First-principles data

With GGA-PBEsol, we obtain for VCoGa2 (space group P4/mmm) a volume of 12.5 Å³/atom.
With r²SCAN, we obtain for trigonal TaNb$_3$V$_2$C$_3$ (space group P3m1, no. 156) a density of 8.478 g/cm³, a mean distance to the nearest neighbour of 2.127 Å, a lattice constant a of 3.058 Å, a lattice constant c of 14.46 Å and a mean distance from the V site to its 3 nearest neighbours of 2.061 Å.
Calculations on cubic MnCd$_3$Te$_4$ (space group P-43m, no. 215) with GGA-PBEsol (remark: not the ground state) yield a Poisson's ratio (Hill average) of 0.357, a longitudinal speed of sound in a polycrystal of 3.242 km/s, a transverse speed of sound in a polycrystal of 1.528 km/s and an elastic Debye temperature of 159.6 K.
With r²SCAN, we obtain for orthorhombic Nb$_8$In (space group Fmmm, no. 69) a density of states within about 0.2 eV of the Fermi level of 0.948 states/eV per atom.
Calculations on tetragonal barium orthogermanate (space group I4/mmm, no. 139) (+2% uniaxial strain along [001]) with DFT-LDA yield a calculated smallest direct gap of 3.040 eV.
With DFT-LDA, we obtain for rhombohedral In$_5$Al$_2$As$_5$Sb$_2$ (space group R3m, no. 160) a volume of 27.8 Å³/atom.
Calculations on InAl2NP2 (space group I-4m2) (-4.5% uniaxial strain along [001]) with r²SCAN yield a calculated smallest direct gap of 1.080 eV.
Calculations on monoclinic HgZn$_2$SSe$_2$ (space group Cm, no. 8) with r²SCAN yield a density of 6.118 g/cm³, a mean distance to the nearest neighbour of 2.418 Å, a lattice constant a of 13.46 Å, a lattice constant b of 4.024 Å, a lattice constant c of 5.768 Å and a β of the conventional cell of 115.0 °.
Calculations on MgRu2Al3 (space group P4/mmm) with HSE yield a calculated band gap of 0.00 eV.
Calculations on cubic Tl$_3$TaTe$_4$ (space group I-43m, no. 217) with HSE yield a formation energy of -0.38 eV/atom.
Calculations on AgBiO3 (space group C2/m) with r²SCAN yield a formation energy of -0.66 eV/atom.
Calculations on monoclinic Na$_2$SiN$_2$ (space group C2/m, no. 12) with r²SCAN (remark: doubtful) yield a mean electronic relative permittivity of 4.137 and a long-wavelength refractive index (mean over directions) of 2.034.